DFT results

When Cl on O's site next to Cl on O's site in α-Al2O3 [R-3c] (charge +1, spin 1/2, about C1 symmetry, nucleus: O with 4 Al at 1.84 to 1.97 Å, 2.6 Å from the atom with the most spin) is calculated with HSE06 (remark: this charge is never the stable one), the principal ¹⁷O hyperfine value (smallest in size) is -118 MHz, the principal ¹⁷O hyperfine value (middle in size) is -118 MHz, the principal ¹⁷O hyperfine value (largest in size) is -155 MHz and the core-polarization part of the isotropic ¹⁷O hyperfine coupling is 7.88 MHz.
When a F_O-Mg_Hf pair in m-hafnium oxide (charge 0, spin 1/2, on the O site with 3 Hf at a mean 2.08 Å, about C1 symmetry, nucleus: O with 2 Hf at 2.00 to 2.01 Å and 1 Mg at 2.13 Å, 2.72 Å from the atom with the most spin) is calculated with HSE06 (remark: this charge is never the stable one), the principal ¹⁷O hyperfine value (smallest in size) is 0.23 MHz, the principal ¹⁷O hyperfine value (middle in size) is 0.40 MHz, the principal ¹⁷O hyperfine value (largest in size) is -18.6 MHz and the core-polarization part of the isotropic ¹⁷O hyperfine coupling is 5.08 MHz.
We ran HSE06 on a Cl_O-Ge_Zr pair in monoclinic zirconia [No. 14] (charge 0, spin 1/2, on the O site with 3 Zr at a mean 2.09 Å, about C1 symmetry, nucleus: O with 1 Ge at 1.82 Å and 2 Zr at 2.06 to 2.17 Å, 1.82 Å from the atom with the most spin) (remark: this charge is never the stable one) and found that its principal ¹⁷O hyperfine value (smallest in size) is -24.3 MHz, its principal ¹⁷O hyperfine value (middle in size) is -24.6 MHz, its principal ¹⁷O hyperfine value (largest in size) is -50.1 MHz and its core-polarization part of the isotropic ¹⁷O hyperfine coupling is 6.43 MHz.